- H-terminated Ru(0001) with one H atom in every fcc hollow, reaction HfCp(NMe2)3 → Hf(C5H5)(NMe2)2* + NMe2* (HfCp(NMe2)3 = (cyclopentadienyl)tris(dimethylamido)hafnium), lateral cell area: 1.01 nm²: optB88-vdW//r²SCAN+rVV10 (remark: r2SCAN+rVV10 missed its lab check on barriers; a lower path may exist; a lower, reacted state exists; crowded by its periodic images) E$_{TS}$ − E$_{IS}$, with the adsorbed state as initial state (IS) 2.06 eV
- SiHCl3 adsorbed on Si-terminated HfSi(210) (axes b < c < a): RPBE//rev-vdW-DF2 (remark: the same calculation in rev-vdW-DF2 missed its lab check on binding energies; some starts fell apart, so it may be short-lived) ΔG$_{ads}$ (harmonic approximation, 200 °C, 10 Pa) 0.72 eV, ΔG$_{ads}$ (harmonic approximation, 300 °C, 10 Pa) 0.97 eV, ΔG$_{ads}$ (harmonic approximation, 400 °C, 10 Pa) 1.22 eV